Simulation summary

[r²SCAN+rVV10] La4Bi3Br (space group I4/mmm): formation energy per atom = -1.38 eV/atom
[r2SCAN] tetragonal Mn-Al compound MnAl₃ (space group I4/mmm, No. 139), treated as non-magnetic: formation energy per atom = -0.01 eV/atom [measured: MnAl3 (phase not stated): formation enthalpy = -15.3 kcal/mol (298 K)]
[r²SCAN+rVV10] rhombohedral Sm₂(CN₂)₃ (space group R-3c, No. 167): formation energy per atom = -0.89 eV/atom
[r2SCAN] monoclinic ScHf₃Si₄ (scandium hafnium silicide) (space group Pm, No. 6): formation energy per atom = -0.85 eV/atom
[r2SCAN] La2InSb (space group Cmcm): formation energy per atom = -1.07 eV/atom
[r²SCAN+U+rVV10] Mn7Sb10O18Cl8 (space group P-1): formation energy per atom = -1.64 eV/atom
[r2SCAN] cubic ordered RbMg₀.₅Zn₀.₅F₃ (space group Fm-3m, No. 225): formation energy per atom = -3.18 eV/atom
[r2SCAN] monoclinic ScTa(PO₄)₂(SO₄) (space group Cc, No. 9): formation energy per atom = -2.57 eV/atom
[r2SCAN] tetragonal CeIr₂B (cerium iridium boride) (space group I4₁/amd, No. 141): formation energy per atom = -0.80 eV/atom
[r2SCAN] Nb₂GeC MAX phase: formation energy per atom = -0.60 eV/atom
[r2SCAN] monoclinic La₂C₂F (space group C2/m, No. 12): formation energy per atom = -1.44 eV/atom
[r²SCAN+rVV10] orthorhombic Th₃GeTe₂ (space group Fddd, No. 70): formation energy per atom = -1.19 eV/atom
[r²SCANh] monoclinic Zn₁₂W₁₁O₄₄(SO₄) (space group C2, No. 5): formation energy per atom = -2.06 eV/atom
[r²SCAN+rVV10] Li2Ac2Sn3 (space group Cmcm): formation energy per atom = -0.77 eV/atom
[r²SCAN+U] tetragonal Sr₄CuFe₃O₁₂ (strontium copper iron oxide) (space group P4/mmm, No. 123): formation energy per atom = -2.05 eV/atom
[r2SCAN] trigonal Pd-In-Ga compound Pd₂In₂Ga (space group P-3m1, No. 164): formation energy per atom = -0.55 eV/atom
[r2SCAN] monoclinic Ag₂GeTe₃ (space group Cc, No. 9), treated as non-magnetic: formation energy per atom = -0.09 eV/atom
[r2SCAN] orthorhombic Fe-Al compound Fe₃Al₂ (space group Fdd2, No. 43): formation energy per atom = -0.15 eV/atom
[r²SCAN+U+rVV10] orthorhombic Ca₃Mn₂O₇ (space group Cmc2₁, No. 36): formation energy per atom = -2.70 eV/atom
[r2SCAN] Ti16B (space group P-3m1), no spin: formation energy per atom = -0.01 eV/atom
[r²SCAN+rVV10] tetragonal SrCu₄P₃ (strontium copper phosphide) (space group P4/mmm, No. 123): formation energy per atom = -0.47 eV/atom
[r2SCAN] ordered inverse spinel Zn₂TiO₄: formation energy per atom = -2.36 eV/atom [measured: formation enthalpy = -1649.8 kJ/mol (tetragonal, 298 K)]
[r²SCAN+U] double perovskite La₂CoPtO₆: formation energy per atom = -2.47 eV/atom
[r²SCAN+rVV10] orthorhombic Ca₂Sb₂O₇ (space group Imma, No. 74): formation energy per atom = -2.43 eV/atom